DFT results

Crystal; Symmetry; Functional; Theoretical band gap E_g [eV]
Na3HfV2Se6; C2/m; HSE; 1.25